{"compound": "LiPd2Sn", "space_group": "Fm-3m", "method": "r2SCAN", "bulk modulus [GPa]": 120}
{"compound": "LiCa3P2H", "space_group": "Pnma", "method": "r2SCAN", "formation energy [eV per atom]": -1.2}
{"compound": "Ca4S3Cl2", "space_group": "C2/m", "method": "r²SCAN+rVV10", "electron density of states mass [m_e]": 0.87, "effective density of conduction states at 300 K [per cm³]": 2e+19, "distance to the next conduction band [eV]": 0.93, "hole mass [m_e]": 1.6, "hole density of states mass [m_e]": 2.5, "effective density of valence states at 300 K [per cm³]": 1e+20}
{"compound": "Mg4CoO5", "space_group": "P-1", "method": "r²SCAN+U", "net magnetic moment [μB per atom]": 0.0}
{"compound": "AgMgNiCl6", "space_group": "C2/c", "method": "HSE06", "theoretical least direct gap [eV]": 0.64}
{"compound": "IrNb3S8", "space_group": "C2/m", "method": "r²SCAN+rVV10", "volume [Å³ per atom]": 19}
{"compound": "YCu3Ni4O12", "space_group": "Im-3", "method": "r²SCAN+U", "mean Bader charge (Y) [e]": 2.27, "mean Bader charge (Cu) [e]": 1.30, "mean Bader charge (Ni) [e]": 1.48, "mean Bader charge (O) [e]": -1.01}
{"compound": "LiPaAt6", "space_group": "C2", "method": "r²SCAN+rVV10", "mean Bader charge (Li) [e]": 0.90, "mean Bader charge (Pa) [e]": 1.98, "mean Bader charge (At) [e]": -0.48}